First-principles data

crystal & symmetry & system & observed & theory & remark & result \\
\hline
(10-10) Nb2Co3Sn surface & P63/mmc, #194 & film 4.3 angstroms in thickness & - & GGA-PBEsol & doubtful & spin polarisation in the vicinity of the Fermi level -10.84 % \\
InSbSe3 & P3m1, #156 & nanosheet, thickness 1 layer & bulk InSbSe3 (α, orthorhombic): band gap = 1.1 eV & r²SCAN+D3(BJ) & - & theoretical band gap E_g 1.01 eV \\